DFT results

r2SCAN+rVV10 run on interstitial O near the interface of amorphous HfO2 on monolayer WS2, 0.1 Å into the monolayer WS2 from interface 1, bonded to 1 S at charge 0, bonded to 1 H + 1 Hf at charge -2 (remark: one site in one model; the defect moves or rebonds away from this site; the same calculation in HSE06 missed its lab check) finished: defect level (0/-2) above the valence band edge of monolayer WS2 = 0.79 eV